MnIn2Cl4 [Pbam] by r²SCAN+U+rVV10 -> magnitude of e²qQ/h at the In site 53.0 MHz, max. NQR freq. (In) 8.24 MHz
triclinic AsLiO6Pu [P-1] by r²SCAN -> magnitude of e²qQ/h at the As site 7.54 MHz, max. NQR freq. (As) 4.09 MHz
tetragonal Mo2MnSnN (molybdenum manganese tin nitride) [P4/mmm] by r²SCAN -> magnitude of e²qQ/h at the Mn site 51.2 MHz, max. NQR freq. (Mn) 15.4 MHz, V_zz(Sn) -5.48 ×10²¹ V/m², EFG asymmetry (Sn) 0.00, V_zz(N) 1.18 ×10²¹ V/m², EFG asymmetry (N) 0.00
orthorhombic BaHo2CoO5 (barium holmium cobalt oxide) [Pnma] by r²SCAN+U -> magnitude of e²qQ/h at the Co site 99.2 MHz, max. NQR freq. (Co) 20.6 MHz
tetragonal Sc2VAuN (scandium vanadium gold nitride) [P4/mmm] by r²SCAN -> magnitude of e²qQ/h at the V site 12.3 MHz, max. NQR freq. (V) 2.64 MHz, V_zz(N) -1.78 ×10²¹ V/m², EFG asymmetry (N) 0.09, magnitude of e²qQ/h at the N site 0.880 MHz, max. NQR freq. (N) 0.679 MHz
cubic Ti6AuIn intermetallic [Pm-3] by r²SCAN -> magnitude of e²qQ/h at the In site 2.14 MHz, max. NQR freq. (In) 0.343 MHz
trigonal Ba2InSn6 intermetallic [P-3m1] by r²SCAN -> magnitude of e²qQ/h at the In site 74.4 MHz, max. NQR freq. (In) 12.4 MHz, V_zz(Sn) 10.1 ×10²¹ V/m², EFG asymmetry (Sn) 0.50
tetragonal YSn2Ge (yttrium tin germanide) [P4/mmm] by r²SCAN -> magnitude of e²qQ/h at the Ge site 64.4 MHz, max. NQR freq. (Ge) 10.7 MHz